crystal; case; method; remark; result
unsupported 8-cation-layer HfO2 (100) slab cleaved from the centrosymmetric orthorhombic Pbcn phase; indexed on a 4.9 × 5.7 × 5.2 Å cell, bare; HSE06 on r2SCAN+rVV10 geometries; "not checked against measurements; the k-mesh can miss a band edge"; "ionisation energy (mean of both faces) 8.45 eV; electron affinity (mean of both faces) 2.91 eV; computed band gap (counting any surface states) 5.54 eV"
a free-standing (100) film of 8 cation layers cut from tetragonal (P42/nmc) ZrO2; indexed on a 3.6 × 3.6 × 5.2 Å cell, with 4 H2O taken up on each face per 37 Å² cell; r2SCAN+rVV10; "the same calculation in HSE06 missed its lab check; some molecules are loosely bound and turn easily; sensitive to the arrangement of H; the k-mesh can miss a band edge"; ionisation energy (from the bulk band edge, mean of both faces) 7.41 eV
unsupported 6-cation-layer Hf0.5Zr0.5O2 (110) slab cleaved from the tetragonal P42/nmc phase; indexed on a 3.6 × 3.6 × 5.2 Å cell, Hf and Zr in alternate planes, at +1.5% biaxial strain, bare, held to its symmetry; r2SCAN+rVV10; "the same calculation in HSE06 missed its lab check; keeps its phase only while its symmetry is held; the k-mesh can miss a band edge"; ionisation energy (from the bulk band edge, mean of both faces) 8.02 eV
a free-standing (001) film of 10 cation layers cut from α-PbO2-type (Pbcn) TiO2; indexed on a 4.5 × 5.5 × 4.9 Å cell, bare; r2SCAN+rVV10; "not checked against measurements; the k-mesh can miss a band edge"; "ionisation energy (mean of both faces) 7.26 eV; electron affinity (mean of both faces) 4.34 eV; computed band gap (counting any surface states) 2.92 eV"